{"compound": "Nb2Ni3Ga", "space_group": "P63/mmc", "system": "(11-22) surface", "method": "r2SCAN", "surface energy σ [J m-2]": 2.4}